DFT results

Formula & Symmetry & System & Functional & Result \\
\hline
GaF3 (gallium fluoride) & R-3c, rhombohedral & F vacancy defect (VF), at the defect's most favorable μ limit & r2SCAN with HSE06 band edges & charge-state +1 formation energy (EF at the VB maximum) -4.34 eV; charge-state 0 formation energy (EF at the VB maximum) 2.03 eV; charge-state -1 formation energy (EF at the VB maximum) 7.76 eV \\
Sr4Se3S & P4/mmm, tetragonal & Sr vacancy defect (VSr), at (0, 0, 0.5) on the 1b Wyckoff position & r2SCAN+rVV10 with HSE06 band edges & PL FWHM (300 K, electron capture, initial charge -1) 0.39 eV \\